a bilayer of SnSSe (Se-Sn-S from the bottom) on ZrS2 sliding from AbC AcB to AbC BaC stacking, sites lettered from the bottom, anions in capitals, strained to a common lattice / r2SCAN+rVV10 (remark: not checked against measurements) / interlayer binding energy per area in AbC AcB stacking: 16.58 meV Å⁻² / sliding barrier out of AbC AcB stacking: 19.95 meV per unit cell / areal sliding energy barrier out of AbC AcB stacking: 1.677 meV Å⁻² / sliding barrier out of AbC BaC stacking: 6.71 meV per unit cell / maximum restoring shear stress for interlayer sliding away from AbC AcB stacking: 349 MPa
NH2/NH-terminated β-Si3N4(0001) with 6.0 NH2 nm⁻² and 6.0 NH nm⁻², O atom (in a molecule with no bond to the surface; bonded to H and C; donating an H bond to O) of intact adsorbed 2,2,6,6-tetramethyl-3,5-heptanedione (enol), surface coverage 0.67 nm⁻² / HSE06 ΔSCF on r2SCAN+rVV10 geometries (remark: its lab check passed, but had no case like this) / O 1s BE (vs. E_vac of the adsorbate-free surface, one-point calibration to experiment): 537.62 eV
the reaction Rh(acac)3* + O* → Rh(acac)2* + CH3C(O)2CHC(CH3)O* on Rh(100), acac: acetylacetonate / harmonic transition-state theory on RPBE//rev-vdW-DF2 (remark: the path may rise further; only an estimate, as no saddle converged) / log10(kf/s⁻¹) at 200 °C, per site at unit coverages: 1.2 / log10(kf/s⁻¹) at 300 °C, per site at unit coverages: 3.3 / log10(kf/s⁻¹) at 400 °C, per site at unit coverages: 4.7 / log10 of the backward rate constant in site⁻¹ s⁻¹ at 300 °C and unit coverages: 4.4
α-Al2O3 in R-3c, C on O's site next to interstitial Cu, charge 0, spin 1/2, about C1 symmetry, nucleus: C with 4 Al at 1.90 to 1.99 Å and 1 Cu at 1.91 Å, part of the defect, 1.91 Å from the atom with the most spin / HSE06 / ¹³C hyperfine tensor eigenvalue with the smallest absolute value: -21.4 MHz / ¹³C hyperfine tensor eigenvalue with the second-largest absolute value: -22.0 MHz / A(¹³C) principal value (largest in magnitude): 75.8 MHz / core spin-polarisation contribution to the ¹³C Fermi contact term: -35.4 MHz
gas-phase reaction of PtH(CH3)(cod) and AlH3 yielding PtH2(cod) and AlH2(CH3), cod: 1,5-cyclooctadiene / ωB97M-V on a saddle from the learned potential OrbMol-v2 (remark: not checked against measurements; DFT didn't confirm this saddle) / relative electronic energy of the singlet TS for step 2 of 2 (separated reactants taken as zero): -93.7 kJ/mol
bare (100)-oriented TiN surface, ordered monolayer of the carboxylic acid C7HF5O2 (R-COOH → RCOO* + ½ H2, R = pentafluorophenyl) / r2SCAN+rVV10 on rev-vdW-DF2 geometries (remark: this kind of calculation missed its lab check) / energetically most favorable coverage on a per-molecule basis (out of 2.8, 3.2 and 3.74): 3.74 molecules/nm²
4H-SiC, Al_{Si}-O_{C} associate, polytype 4H, defect charge +1, positions: Si (4-fold C coordination, 1.88-1.89 Å) and C (4-fold Si coordination, 1.88-1.90 Å) / r2SCAN (remark: such values missed their lab check) / C 1s binding-energy shift from the defect-free crystal in the initial-state approximation (average of 2 atoms 2.4 Å from the defect center): -0.18 eV / C 1s initial-state CLS (binding-energy scale, perfect-crystal reference) of one atom at a distance of 2.5 Å from the defect centre: -0.22 eV / Si 2p binding-energy shift from the defect-free crystal in the initial-state approximation (average of 3 atoms 2.5 Å from the defect center): 1.45 eV / C 1s initial-state CLS (binding-energy scale, perfect-crystal reference) of one atom at a distance of 2.9 Å from the defect centre: 0.65 eV / C 1s binding-energy shift from the defect-free crystal in the initial-state approximation (average of 2 atoms 3.2 Å from the defect center): 0.64 eV / C 1s binding-energy shift from the defect-free crystal in the initial-state approximation (average of 2 atoms 3.7 Å from the defect center): 0.65 eV
Mo2C in Pbcn, one F atom captured by the C monovacancy, F with 4 Mo and 2 C neighbors / r2SCAN (remark: not checked against measurements) / vacancy trapping energy of interstitial fluorine neglecting zero-point energy (positive when trapping is favorable): 0.72 eV / binding energy Eb between the vacancy and the F interstitial (zero-point vibrations included, positive if binding is favourable): 0.69 eV
Pd substituting for one Ru atom at a depth of 3.0 Å in Ru(10-10) / rev-vdW-DF2 / Pd height above the topmost atoms of the clean surface: -3.01 Å / distance of Pd from the ideal lattice position: 0.01 Å / nearest-neighbor Pd–Ru distance: 2.68 Å / Bader charge on Pd: -0.24 e / maximum atomic displacement d_max in the host: 0.03 Å
bare Si0.5Ge0.5(100), with buckled dimers (p(2×2)), N atom (in C2H6N; bonded to 2 C, and to Si of the surface) of reacted HfCp(NMe2)3 (split into C9H17HfN2 (on Ge) and C2H6N (on Si)), coverage 0.82 per nm² / PBEsol ΔSCF on r2SCAN+rVV10 geometries (remark: its lab check passed, but had no case like this; one random arrangement of the alloy; other products may be lower) / N 1s BE (vs. E_vac of the adsorbate-free surface, one-point calibration to experiment): 403.15 eV
a-In–Ga–Zn–O with cation ratio In:Ga:Zn = 1:1:2, O atom (bonded to 3 In and 1 Zn; 3.52 Å from the defect) at an O vacancy holding two H (charge +2; as one H on metal and a hydroxyl; the missing O was bonded to 1 In, 1 Ga and 2 Zn; nearest metals Zn at 2.0 Å, Zn at 2.0 Å, In at 2.2 Å, Ga at 2.4 Å and Zn at 3.4 Å) / LAK on r2SCAN geometries (remark: such values missed their lab check; a learned potential made the glass) / C_Q(¹⁷O): -1.70 MHz
SiO2 on Si(110), Si atom (bonded to 2 O at 1.61 to 1.62 Å and 2 Si at 2.31 to 2.35 Å; bonded to the added O; 0.9 Å into the Si from the interface) at interstitial O (charge 0; 0.3 Å into the Si from the interface) in a stack / HSE06 ΔSCF (remark: atoms' shifts narrowly missed their lab check; one small model of the interface; the frozen core made Si's shifts 12% too large in test molecules) / silicon 2p core-electron binding energy relative to its average inside the Si with the defect absent: 1.44 eV
the reaction Ta(CH3O)N* + H* → TaN* + CH3OH* on N-terminated ε-TaN(10-11) / RPBE//rev-vdW-DF2 (remark: this method puts whole depositions too far uphill) / reaction energy with each species adsorbed separately: 1.99 eV
Cu2O(111) (clean surface), surface Cu atom (bonded to 2 O, and to Si of the adsorbate; 0.3 Å below the adsorbate-free surface's top heavy atom) beside reacted Si2H6 (split into SiH3 (on Cu and O) and SiH3 (on Cu)), surface coverage 0.81 nm⁻² / HSE06 ΔSCF on r2SCAN+rVV10 geometries (remark: its lab check passed, but had no case like this; another termination may be more stable; the surface is metastable, as it has a lower form; includes a rearrangement of the slab; its calibration, in a metal, may not carry over; other products may be lower; less sure for a transition metal in a compound) / Cu 2p3/2 BE (vs. E_vac of the adsorbate-free surface, one-point calibration to experiment): 937.83 eV
wurtzite AlN in P63mc, Y on Al's site next to interstitial N, charge +3, C1 symmetry, local vibrational mode: the highest of 2, mainly a stretch of N-N / r2SCAN (remark: the structure may be metastable in r2SCAN) / mode kinetic energy fraction on the defect N: 0.53 / fraction of the mode's kinetic energy on one N atom 1.25 Å from the defect N atom: 0.46 / angle between the c axis and the displacement of the defect N atom: 80 °
ordered Hf0.5Zr0.5O2 in Pc, Al_{Zr}-La_{Hf} associate, polar orthorhombic, layer-by-layer Hf/Zr ordering on (001), defect charge -1, total spin 1/2, defect point group ≈ C1 / PBEsol on HSE06 geometries (remark: this charge is never the stable one) / summed spin population Σρ(Al): 0.00 electrons / summed spin population Σρ(Hf): -0.01 electrons / summed spin population Σρ(La): 0.01 electrons / summed spin population Σρ(O): 1.00 electrons / summed spin population Σρ(Zr): 0.00 electrons